Calculated properties

DFT-PBE predicts that MoN5Zr4 (R-3m) has a density of 7.523 g/cm³, a mean distance to the nearest neighbour of 2.261 Å, a lattice constant a of 3.231 Å, a lattice constant c of 38.87 Å and a mean distance from the Zr site to its 6 nearest neighbours of 2.285 Å.